{"compound": "rhombohedral CuRhF6", "space_group": "No. 148", "method": "r2SCAN meta-GGA", "root-mean-square displacement of copper along the c axis at 298 K [Å]": 0.073, "Cu RMS displacement ⊥ c at 298 K [Å]": 0.079, "root-mean-square displacement of rhodium along the c axis at 298 K [Å]": 0.068, "Rh RMS displacement ⊥ c at 298 K [Å]": 0.074, "root-mean-square displacement of fluorine along the c axis at 298 K [Å]": 0.105, "F RMS displacement ⊥ c at 298 K [Å]": 0.099}